First-principles data

| compound | theory | activation energy from the adsorbed reactant [eV] |
|---|---|---|
| bond scission of adsorbed SiI2OH that gives SiI2* and OH* on the Si-terminated (110) surface of Mo5Si3 | RPBE//rev-vdW-DF2 | 0.41 |